DFT results

At the r2SCAN, for the best-conducting or the mean polarisation level, Y5SrP2S4 [P-3m1] shows a lowest plasmon energy (best-conducting or mean polarization) of 1.93 eV.